Simulation summary

compound & space group & theory & remark & net moment [μB/atom] \\
\hline
TiMn$_7$Co$_{16}$Si$_8$ & Fm-3m & DFT (r2SCAN) & - & 1.16 \\
Li$_2$Fe$_2$Os$_2$O$_9$ & P-3c1 & DFT (r2SCAN) & - & 0.00 \\
CoSc$_2$VN$_4$ & P2$_1$/c & r2SCAN+rVV10 & - & 0.00 \\
Fe$_2$Al$_2$Si$_3$ & Fmm2 & DFT (r2SCAN) & the magnetic order is undecided & 0.00 \\
VMo$_2$N$_4$ & Pm & DFT (r2SCAN) & - & 0.00 \\
YC$_3$N$_5$ & P2$_1$/c & DFT (r2SCAN) & - & 0.00 \\
AgTiVO$_5$ & Pnma & DFT (r2SCAN) & - & 0.00 \\
MoFe$_3$Al$_6$Si$_2$ & R-3m & DFT (r2SCAN) & - & 0.00 \\
MgIn$_2$Te$_4$ (magnesium indium telluride) & I-4 & r2SCAN+rVV10 & - & 0.00 \\
B3N3I2 & Cm & r2SCAN+rVV10 & - & 0.00 \\
Cu2MoO6 & C2/m & DFT (r2SCAN) & the magnetic order is undecided & 0.00 \\
LaPd$_2$O$_4$ & I4$_1$/a & DFT (r2SCAN) & the magnetic order is undecided & 0.07 \\